Simulation summary

Task: estimate the r²SCAN+U result for CuAgK2F6 (No. 225).
Answer: field gradient Vzz (K) -0.04 ×10²¹ V/m², field gradient's asymmetry (K) 0.03, quadrupole coupling size (K) 0.058 MHz, highest NQR line (K) 0.029 MHz and field gradient Vzz (Ag) -0.32 ×10²¹ V/m²

Task: estimate the r²SCAN + spin-orbit coupling result for Ti2FeIr2CuAl2 (P-4m2).
Answer: magnetic anisotropy energy 1.1 meV per magnetic atom

Task: estimate the r²SCAN result for UCuRbS3 (No. 63).
Answer: band centre from the Fermi level (filled shells, U 5f) -1.11 eV, electrons per atom (filled shells, S 3p) 4.7 and band centre from the Fermi level (filled shells, S 3p) -3.67 eV

Task: estimate the r²SCAN result for Sr5Si2Sb (No. 140).
Answer: energy above hull 0.0 meV/atom, cohesive energy 3.37 eV/atom and formation energy with spin-orbit coupling -0.759 eV/atom

Q: What does r²SCAN give for 193Ir Mössbauer spectroscopy of AlIr2ZrLa (No. 119)?
A: The quadrupole splitting (Ir) is -4.80 mm/s, the field gradient Vzz (Ir) is -27.5 ×10²¹ V/m² and the field gradient's asymmetry (Ir) is 0.93.

Task: estimate the r²SCAN result for 197Au Mössbauer spectroscopy of AuCu6Pd (No. 187).
Answer: quadrupole splitting (Au) 0.46 mm/s, field gradient Vzz (Au) 4.37 ×10²¹ V/m² and field gradient's asymmetry (Au) 0.00

Q: What does r²SCAN with HSE06 band edges give for the AlGaN2 (000-1)–Y3Si5 interface (remark: this method failed its lab check)?
A: The electron barrier is 1.00 eV.

Task: estimate the r²SCAN result for Zn2Pt6B (No. 225).
Answer: field gradient Vzz (Pt) -7.59 ×10²¹ V/m² and field gradient's asymmetry (Pt) 0.00

Task: estimate the HSE06 + spin-orbit coupling result for p-type transport in Pd3SrO4 (No. 223).
Answer: highest power factor over relaxation time (300 K) 23 ×10¹⁰ W/(m K² s), highest power factor over relaxation time (600 K) 57 ×10¹⁰ W/(m K² s) and highest power factor over relaxation time (900 K) 82 ×10¹⁰ W/(m K² s)

Task: estimate the r²SCAN+U result for cryolite-type sodium hexafluoronickelate(III).
Answer: energy above hull 0.0 meV/atom

Task: estimate the r²SCAN result for GaFeCrV (No. 216).
Answer: nearest neighbours (Cr–Ga) 2.57 Å, nearest neighbours (V–Cr) 2.57 Å and nearest neighbours (V–Fe) 2.57 Å

Task: estimate the HSE06 + spin-orbit coupling result for p-type transport in GaBiCa2O6 (No. 14).
Answer: Seebeck coefficient at 300 K (doping 1e+18 per cm³) 770 μV/K, Seebeck coefficient at 300 K (doping 1e+19 per cm³) 572 μV/K, Seebeck coefficient at 300 K (doping 1e+20 per cm³) 375 μV/K and Seebeck coefficient at 300 K (doping 1e+21 per cm³) 191 μV/K

Q: What does r²SCAN+U shifted to the HSE06 gap give for Fe2ZnBa2F14 (No. 7)?
A: The refractive index at long wavelengths is 1.80, the electronic permittivity is 3.27, the refractive index at 589 nm is 1.60, the birefringence at long wavelengths is 0.396, the birefringence at 589 nm is 0.234 and the onset of direct absorption at 1 per μm is 1.80 eV.

Task: estimate the r²SCAN result for CaMg2Au2 (I4/mmm).
Answer: field gradient Vzz (Au) -19.9 ×10²¹ V/m²

Q: What does r²SCAN+rVV10 with HSE06 band edges give for 1L-BiOI supported on Ni (111) (remark: this method failed a lab check: a barrier's change between two contacts, against spectra)?
A: The electron barrier is -0.659 eV.

Q: What does r²SCAN+rVV10 with HSE06 band edges give for a Pna21 BiInO3 (100)/F-43m GaAs (110) junction (remark: this method missed its lab check)?
A: The conduction offset (film less substrate) is 0.43 eV.

Q: What does r²SCAN+rVV10 give for TaHgRbBr6 (No. 163)?
A: The field gradient Vzz (Hg) is 2.66 ×10²¹ V/m² and the field gradient's asymmetry (Hg) is 0.00.

Q: What does HSE06 give for ordered CeOBr0.5Cl0.5 (No. 99)?
A: The computed band gap is 3.28 eV.

Task: estimate the r²SCAN result for Ta4Nb3Au2 (C2/m).
Answer: field gradient Vzz (Au) 14.4 ×10²¹ V/m², field gradient's asymmetry (Au) 0.31, quadrupole coupling size (Au) 191 MHz and highest NQR line (Au) 96.9 MHz

Q: What does r²SCAN give for AuGd2 (No. 62)?
A: The field gradient Vzz (Au) is -15.0 ×10²¹ V/m², the field gradient's asymmetry (Au) is 0.48, the quadrupole coupling size (Au) is 198 MHz and the highest NQR line (Au) is 103 MHz.

Task: estimate the r²SCAN result for RbTeF6 (No. 166).
Answer: electrons per atom (filled shells, F 2p) 5.5 and band centre from the valence band top (filled shells, F 2p) -4.92 eV

Q: What does r²SCAN shifted to the HSE06 gap give for Ba7Bi(BO3)6 (R-3)?
A: The refractive index at 589 nm (across c) is 1.63 and the refractive index at 589 nm (along c) is 1.55.

Task: estimate the r²SCAN result for 197Au Mössbauer spectroscopy of AuZr2 (No. 12).
Answer: quadrupole splitting (Au) -2.33 mm/s, field gradient Vzz (Au) -20.4 ×10²¹ V/m² and field gradient's asymmetry (Au) 0.68

Task: estimate the r²SCAN result for TiPt5Sb (P4/mmm).
Answer: unscreened plasma energy of free electrons 3.29 eV, lowest plasmon 21.86 eV and width of hyperbolic range 0.00 eV